DFT results

crystal, symmetry, case, method, remark, result
titanium disilicide, Fddd, "Mg substituting for Si, with a the shortest axis and c the longest", PBEsol + defect scattering theory, not checked against measurements, orientationally averaged specific residual resistivity (dilute limit) 13.2 μΩ cm per at.%
copper dialuminide, I4/mcm, substitutional H (H_Cu) in the off-centre configuration, RPBE + defect scattering theory, not checked against measurements, orientationally averaged specific residual resistivity (dilute limit) 3.56 μΩ cm per at.%
cobalt disilicide, Fm3̄m, Sn substituting for Si, LAK + defect scattering theory, not checked against measurements, Δρ0/c in the dilute limit 1.35 μΩ cm per at.%
NiAl, Pm-3m, Ar on Ni's site, LAK + defect scattering theory, not checked against measurements, Δρ0/c in the dilute limit 15.1 μΩ cm per at.%
copper, Fm3̄m, substitutional Ag, PBEsol + defect scattering theory, -, Δρ0/c in the dilute limit 0.104 μΩ cm per at.%
Al3Zr, Pm-3m, interstitial O, PBEsol + defect scattering theory, not checked against measurements, Δρ0/c in the dilute limit 10.3 μΩ cm per at.%
Ir, Fm-3m, Fe on Ir's site, RPBE + defect scattering theory, spin-orbit coupling would change it; the functionals differ widely, Δρ0/c in the dilute limit 2.63 μΩ cm per at.%
RuAl, Pm-3m, interstitial P, r²SCAN + defect scattering theory, not checked against measurements; a host atom left its site as it relaxed, Δρ0/c in the dilute limit 4.07 μΩ cm per at.%
scandium trialuminide, Pm3̄m, Ga substituting for Sc, RPBE + defect scattering theory, not checked against measurements, Δρ0/c in the dilute limit 12.3 μΩ cm per at.%
molybdenum, Im3̄m, substitutional Re, r²SCAN + defect scattering theory, spin-orbit coupling would change it, Δρ0/c in the dilute limit 0.199 μΩ cm per at.%
CuAl, C2/m, "Ru substituting for Al, the 2d Al site, cell with β = 125°", r²SCAN + defect scattering theory, not checked against measurements, orientationally averaged specific residual resistivity (dilute limit) 24.5 μΩ cm per at.%; specific residual resistivity along the a axis (dilute limit) 28.7 μΩ cm per at.%; b-axis residual resistivity per atomic percent in the dilute limit 20.4 μΩ cm per at.%; dilute-limit defect resistivity per at.% for current along c 18.6 μΩ cm per at.%
Nb, Im-3m, B on Nb's site, LAK + defect scattering theory, -, Δρ0/c in the dilute limit 6.13 μΩ cm per at.%